Nb2PtAu (Cmmm) by r2SCAN meta-GGA -> energy of formation -0.4 eV/atom
Ir₇Ti (Fm3̄m, No. 225) by DFT (PBEsol) -> energy of formation -0.4 eV/atom
Ca₂HgNBi (P4/mmm, No. 123) by r2SCAN meta-GGA -> energy of formation -0.7 eV/atom
HgNa₂Br₂I₂ (P1, No. 1) by DFT (PBEsol) -> energy of formation -1.1 eV/atom
ordered Sn₀.₁₂₅Ge₀.₈₇₅ (P3m1, No. 156) by HSE06 hybrid DFT (remark: doubtful: it includes the strain energy of another functional's geometry) -> energy of formation 0.0 eV/atom
W₂Ge₃ (I4/mmm, No. 139) by r2SCAN meta-GGA -> energy of formation 0.3 eV/atom
TaBiSr₂O₆ (R3̄, No. 148) by r2SCAN+D3(BJ)-ATM -> energy of formation -2.8 eV/atom
V₃N (P6₃22, No. 182) by DFT-LDA -> energy of formation -0.9 eV/atom